First-principles data

compound  space group  case  method  remark  result
tetragonal Cu6PdPt  P4/mmm, No. 123  -  DFT-LDA  -  density of states within about 0.4 eV of the Fermi energy 0.406 states/eV per atom
Hf2NbTe6  -  neutral missing Te atom (next to 3 Hf) in a sheet, 27-atom cell  HISS  -  density of states within about 0.4 eV of the Fermi energy 0.210 states/eV per atom
rhombohedral Mg2MoO6W  R3, No. 146  substitutional Zn impurity at the Mg site (site 1 of 2), 1 in 8  r2SCAN meta-GGA  doubtful: the average over energy may be far from the value at the Fermi level itself, and can even change the other way  density of states within about 0.4 eV of the Fermi energy 0.250 states/eV per atom
tetragonal Ni3Pt  I4/mmm, No. 139  neutral missing Ni atom (site 3 of 3), 32-atom cell  DFT (PBEsol)  -  density of states within about 0.4 eV of the Fermi energy 1.472 states/eV per atom; near-EF spin polarization -52.33 %; total magnetization of the cell 19.14 μ_B; highest spin magnetic moment among all atomic sites 0.868 μ_B
monoclinic Nb2SSe2Sn2Te5  Cm, No. 8  -  rVV10  -  density of states within about 0.4 eV of the Fermi energy 0.511 states/eV per atom; max. Γ phonon freq. (computed cell) 347.7 1/cm
WC-type ruthenium monoboride  -  substitutional Sb impurity at the Ru site, 1 in 18  optB88-vdW  -  density of states within about 0.4 eV of the Fermi energy 0.305 states/eV per atom
tetragonal AuGaSrZn2  I4mm, No. 107  neutral interstitial Ga, 25-atom cell  HSE06 hybrid DFT  -  density of states within about 0.4 eV of the Fermi energy 0.310 states/eV per atom
monoclinic Al4Mo2NbPt4  Cm, No. 8  neutral missing Pt atom (next to 2 Al, 2 Mo, 2 Nb and 6 Pt), 33-atom cell  DFT (PBEsol)  doubtful: the average over energy may be far from the value at the Fermi level itself, and can even change the other way  density of states within about 0.4 eV of the Fermi energy 0.677 states/eV per atom
Zr2Ti3C5  R-3m  neutral Ti vacancy (site 2 of 2), 40-atom cell  r2SCAN+D3(BJ)-ATM  -  density of states within about 0.4 eV of the Fermi energy 0.245 states/eV per atom
orthorhombic IrOSc3  Cmcm, No. 63  neutral missing O atom, 30-atom cell  r2SCAN meta-GGA  -  density of states within about 0.4 eV of the Fermi energy 0.737 states/eV per atom
orthorhombic As3Nb5P3Ta  Imm2, No. 44  neutral missing P atom (site 1 of 3), 48-atom cell  DFT (PBEsol)  -  density of states within about 0.4 eV of the Fermi energy 0.335 states/eV per atom
IrCo2Al4  R-3m  neutral N interstitial, 28-atom cell  DFT (PBEsol)  -  density of states within about 0.4 eV of the Fermi energy 0.582 states/eV per atom
rhombohedral As3PS3Y8  R-3m, No. 166  -  HISS  -  density of states within about 0.4 eV of the Fermi energy 0.311 states/eV per atom
tetragonal Au2Cr  I4/mmm, No. 139  -  OFR2  -  density of states within about 0.4 eV of the Fermi energy 0.610 states/eV per atom; highest spin magnetic moment among all atomic sites 3.625 μ_B
tetragonal Al2Ru3Ti  P4/mmm, No. 123  neutral Al on the Ti site, 24-atom cell  DFT (PBEsol)  -  density of states within about 0.4 eV of the Fermi energy 0.679 states/eV per atom
hexagonal BFe6Ge2  P-62m, No. 189  neutral missing Ge atom, 27-atom cell  r2SCAN meta-GGA  -  density of states within about 0.4 eV of the Fermi energy 0.524 states/eV per atom; near-EF spin polarization -57.15 %; total magnetization of the cell 42.74 μ_B; highest spin magnetic moment among all atomic sites 2.684 μ_B
tetragonal AlAuCu2S4  I-42m, No. 121  substitutional Zn impurity at the Al site, 1 in 4  r2SCAN+SOC  -  density of states within about 0.4 eV of the Fermi energy 0.604 states/eV per atom
rhombohedral CN3Y8  R-3m, No. 166  neutral interstitial Y, 48-atom cell  r2SCAN meta-GGA  -  density of states within about 0.4 eV of the Fermi energy 0.636 states/eV per atom
cubic InOSr3  Pm-3m, No. 221  -  vdW-DF-cx  -  density of states within about 0.4 eV of the Fermi energy 0.671 states/eV per atom; arithmetic mean of the Voigt and Reuss shear moduli 24.98 GPa; VRH Young's modulus 62.69 GPa; elastic stiffness coefficient c11 62.69 GPa; elastic stiffness coefficient c12 32.55 GPa; elastic stiffness coefficient c44 35.06 GPa
orthorhombic PtTe4Y5  Fmmm, No. 69  substitutional Sc impurity at the Y site (next to 6 Te), 1 in 15  r2SCAN meta-GGA  -  density of states within about 0.4 eV of the Fermi energy 0.582 states/eV per atom
BaCrS3  P63/mmc  -  MS0  -  density of states within about 0.4 eV of the Fermi energy 0.472 states/eV per atom; near-EF spin polarization 47.68 %; highest spin magnetic moment among all atomic sites 2.291 μ_B
monoclinic Ag2Ga2Mg2Zr  C2/m, No. 12  -  DFT (PBEsol)  -  density of states within about 0.4 eV of the Fermi energy 0.432 states/eV per atom
hexagonal Al3Ga2Li3Pd  P-62m, No. 189  -  HSE06 hybrid DFT  -  density of states within about 0.4 eV of the Fermi energy 0.252 states/eV per atom
beta-ditantalum nitride  -  substitutional Y impurity at the Ta site, 1 in 18  WC  -  density of states within about 0.4 eV of the Fermi energy 0.309 states/eV per atom